First-principles data

HSE06 on r2SCAN geometries gives an In atom (neighbours O at 2.05, 2.14 and 2.16 Å; H at 1.91 Å; nearest metal Zn at 2.81 Å; 1.48 Å from the defect) at an O vacancy holding one H (charge 0; as H on metal; the missing O was bonded to 1 In, 1 Ga and 1 Zn; nearest metals In at 1.5 Å, Ga at 1.8 Å, Zn at 2.2 Å, Zn at 3.4 Å and Zn at 3.5 Å) in reduced-density amorphous InGaZnO4 (ρ = 5.24 g cm⁻³) (remark: not checked against measurements; a learned potential made the glass; this method's Ga and In couplings were 30 to 70% too small in two measured radicals; the isotropic part lacks core polarization; this form is never the stable one in HSE06) a ¹¹⁵In isotropic hyperfine coupling constant of 813 MHz, a smallest-magnitude eigenvalue of the In-115 hyperfine matrix of 749 MHz, a principal ¹¹⁵In hyperfine coupling constant of intermediate magnitude of 763 MHz and a ¹¹⁵In hyperfine interaction along the principal axis of strongest coupling of 928 MHz.

LAK on r2SCAN geometries predicts that an In atom (neighbours O at 2.03, 2.06, 2.18, 2.19 and 2.58 Å; nearest metal In at 3.18 Å; 2.13 Å from the defect) at an O vacancy with one H 3.6 Å away (charge 0; as H on metal; the missing O was bonded to 1 In, 1 Ga and 1 Zn; the metals nearest to the vacant site are In at 1.9 Å, In at 2.0 Å, In at 2.1 Å, In at 3.3 Å and In at 3.8 Å) in a-InGaZnO (In:Ga:Zn = 2:1:2) (remark: not checked against measurements; a learned potential made the glass; the isotropic part lacks core polarization; this form is never the stable one in HSE06) has a ¹¹⁵In isotropic hyperfine coupling constant of 141 MHz, a smallest-magnitude eigenvalue of the In-115 hyperfine matrix of 130 MHz, a principal ¹¹⁵In hyperfine coupling constant of intermediate magnitude of 133 MHz and a ¹¹⁵In hyperfine interaction along the principal axis of strongest coupling of 162 MHz.

LAK on r2SCAN geometries predicts that an In atom (neighbours O at 2.08, 2.10 and 2.14 Å; nearest metal Zn at 2.96 Å; 3.41 Å from the defect) with the most spin in its sphere at an O vacancy holding one H (charge 0; as H on metal; the missing O was bonded to 4 Zn; nearest metals Zn at 1.8 Å, Zn at 2.2 Å, Zn at 2.8 Å, Zn at 2.9 Å and In at 3.4 Å) in a-InGaZnO (In:Ga:Zn = 1:3:6) (remark: not checked against measurements; a learned potential made the glass; it may ionize in a larger cell; the isotropic part lacks core polarization; this form is never the stable one in HSE06) has a ¹¹⁵In isotropic hyperfine coupling constant of 6799 MHz, a smallest-magnitude eigenvalue of the In-115 hyperfine matrix of 6727 MHz, a principal ¹¹⁵In hyperfine coupling constant of intermediate magnitude of 6732 MHz and a ¹¹⁵In hyperfine interaction along the principal axis of strongest coupling of 6939 MHz.

LAK on r2SCAN geometries predicts that an In atom (neighbours O at 2.06, 2.12, 2.13 and 2.31 Å; nearest metal Ga at 3.11 Å; 2.02 Å from the defect) with the most spin in its sphere at an O vacancy (charge +1; the missing O was bonded to 1 In and 2 Ga; nearest metals Ga at 2.0 Å, In at 2.0 Å, Ga at 2.5 Å, Ga at 3.0 Å and Ga at 3.4 Å) in amorphous In-Ga mixed oxide with a molar In-to-Ga ratio of 1:2 (remark: not checked against measurements; a learned potential made the glass; the isotropic part lacks core polarization; this form is never the stable one in HSE06) has a ¹¹⁵In isotropic hyperfine coupling constant of 3317 MHz, a smallest-magnitude eigenvalue of the In-115 hyperfine matrix of 3226 MHz, a principal ¹¹⁵In hyperfine coupling constant of intermediate magnitude of 3231 MHz and a ¹¹⁵In hyperfine interaction along the principal axis of strongest coupling of 3494 MHz.

HSE06 on r2SCAN geometries gives an In atom (neighbours O at 2.13, 2.17, 2.25 and 2.34 Å; nearest metal Ga at 3.32 Å; 3.38 Å from the defect) with the most spin in its sphere at an O vacancy holding one H (charge 0; as H on metal; the missing O was bonded to 1 In and 2 Ga; nearest metals In at 2.1 Å, Ga at 2.1 Å, Ga at 2.2 Å, Ga at 3.1 Å and In at 3.4 Å) in amorphous In-Ga mixed oxide with a molar In-to-Ga ratio of 1:1 (remark: not checked against measurements; a learned potential made the glass; this method's Ga and In couplings were 30 to 70% too small in two measured radicals; the isotropic part lacks core polarization; this form is never the stable one in HSE06) a ¹¹⁵In isotropic hyperfine coupling constant of 6245 MHz, a smallest-magnitude eigenvalue of the In-115 hyperfine matrix of 6154 MHz, a principal ¹¹⁵In hyperfine coupling constant of intermediate magnitude of 6161 MHz and a ¹¹⁵In hyperfine interaction along the principal axis of strongest coupling of 6421 MHz.